First-principles data

[r²SCAN+U] Mo5KO13 [P21, #4]: nearest neighbours (Mo–O) = 1.80 Å, nearest neighbours (K–O) = 2.70 Å
[r²SCAN+rVV10] C2H3CuN4 [P21/c, #14]: nearest neighbours (N–H) = 1.01 Å, nearest neighbours (C–H) = 1.08 Å, nearest neighbours (C–N) = 1.32 Å, nearest neighbours (Cu–N) = 1.93 Å